Calculations on InSb3S6 (P2_1/m) with r²SCAN+D3(BJ) yield a m_h* (harmonic average over directions) of 0.991 m_0.

With r²SCAN+D3(BJ)-ATM+SOC, we obtain for Ge3C2 (Imm2) a DOS within ~0.4 eV of E_F of 0.050 states/eV per atom.

Calculations on a (100) thin film of SrCa2Zn2 (thickness: approx. 9 Å, indexing: ordered cell) with DFT (r2SCAN) yield a calculated band gap of 0.00 eV.

With DFT (PBEsol), we obtain for the Pb_In defect in YTl2InBr6 (R3) (on 1 of 4 sublattice sites) a calculated largest energy gap near the Fermi level of 1.342 eV and a calculated electronic gap between occupied and empty levels of 0.610 eV.

Calculations on the (110) facet of half-Heusler TiIrAs (F-43m) (slab thickness = 6.2 Å) with DFT (r2SCAN) yield a specific surface energy of 1.91 J/m2.

With DFT (r2SCAN), we obtain for MnCu3O4 (Fmmm) (remark: doubtful) a magnetization M of 0.75 μB/atom.

With r²SCAN+rVV10+SOC, we obtain for the Br_Se defect in Sc2SeS (P6_3/mmc) (on 1 of 8 sublattice sites) a DOS within ~0.4 eV of E_F of 0.412 states/eV per atom.

With AM05, we obtain for Mn2Ga2AlIn (Amm2) (remark: doubtful: it includes the strain energy of another functional's geometry) a ΔE_mix vs. Amm2 MnGaAl and Amm2 MnGaIn of 18.08 meV/atom.